DFT results

With r²SCAN+rVV10, we obtain for YBi12Cu6O14Se6 [P4mm] an E_f of -1.1 eV per atom.
With r²SCAN+rVV10, we obtain for KNaNb2Te4 [P-3m1] an E_f of -0.8 eV per atom.
With r2SCAN, we obtain for Zr2GaSi2Sb [Cmcm] an E_f of -0.6 eV per atom.
Experiment gives NaNbO3 (rhombic, Pbcm) a formation enthalpy of -1325 kJ/mol (298 K). With HSE06+D3, we obtain for NaNbO3 [R3c] an E_f of -2.6 eV per atom.
With PBEsol, we obtain for YHf2ZrN4 [R-3m] an E_f of -1.9 eV per atom.
Calculations on Be4TiN4 [P2/c] with r2SCAN yield an E_f of -1.2 eV per atom.
Measurements on WO3 (P21/c) find a formation enthalpy of -200.84 kcal/mol, or -2.1773 eV/atom (298 K). With r2SCAN, we obtain for WO3 [P6] an E_f of -2.3 eV per atom.
Calculations on HgCd2ZnO4 [Pmn2_1] with r2SCAN yield an E_f of -1.1 eV per atom.
With r²SCAN+rVV10, we obtain for YBi2ScO8 [C2] an E_f of -2.2 eV per atom.
Calculations on Li4CaMo3O12 [I-42d] with r2SCAN yield an E_f of -2.4 eV per atom.
With r²SCAN+rVV10, we obtain for half-Heusler MgNiSb an E_f of -0.4 eV per atom.
With r²SCAN+rVV10, we obtain for La3InSe6 [Cmc2_1] an E_f of -1.9 eV per atom.
With r²SCAN+rVV10, we obtain for K3NaSn2Se [Fd-3m] an E_f of -0.7 eV per atom.
With r²SCAN+rVV10, we obtain for SnMoO4F2 [P2_1/m] an E_f of -2.2 eV per atom.
With r2SCAN, we obtain for RbSbS3 [P2_1] an E_f of -0.7 eV per atom.
With PBEsol, we obtain for Lu6Y6Ni2CuGa3Ge6 [P2_1/m] an E_f of -0.7 eV per atom.
With HSE06, we obtain for LiY7Cu16O32 [P1] an E_f of -1.6 eV per atom.
Calculations on BaYPt4 [R-3m] with r2SCAN yield an E_f of -1.0 eV per atom.
With r2SCAN, we obtain for Ga2MoO6 [Pbcn] an E_f of -2.0 eV per atom.
Calculations on Zr2CBi2 [P-3m1] with r2SCAN yield an E_f of -0.7 eV per atom.
Calculations on ScZrC2 [R-3m] with r2SCAN yield an E_f of -0.7 eV per atom.
With r2SCAN, we obtain for Be2Si2C3 [P4_2/nmc] an E_f of -0.2 eV per atom.
With r2SCAN, we obtain for NiGeSe [Pca2_1] an E_f of -0.3 eV per atom.
Calculations on Bi2Sc2Hf2N3 [P-3m1] with r2SCAN yield an E_f of -1.4 eV per atom.